DFT results

HSE06-D3//r2SCAN+rVV10 gives H2O2 adsorbed on Si(100)-(2×1), with one NH2 and one H on each dimer, and every NH2 on the same side of the row (coverage 0.85 per nm², intact) (remark: not checked against measurements; at best metastable, as a reacted form is lower in r2SCAN+rVV10) an adsorption energy (negative if bound) of -0.60 eV.

rev-vdW-DF2//r2SCAN+rVV10 gives bis(N,N'-diisopropylacetamidinato)nickel adsorbed on α-cristobalite SiO2(101) with 4.9 single silanols per nm² (molecular adsorption, coverage 0.61 nm⁻²) (remark: the same calculation in r2SCAN+rVV10 missed its lab check) an adsorption energy (negative if bound) of -1.82 eV.

RPBE-D3//r2SCAN+rVV10 gives the O2 + chlorinated monoclinic HfO2(-111) system with 2.3 terminal and 6.9 bridging Cl per nm² (molecular adsorption, coverage 0.76 nm⁻²) (remark: not checked against measurements) an adsorption energy (negative if bound) of -0.10 eV.

r2SCAN+rVV10 gives W(NtBu)2(NMe2)2 adsorbed on bare α-Al2O3(0001) (coverage 0.73 per nm², intact) (remark: not checked against measurements) an adsorption energy (negative if bound) of -3.98 eV.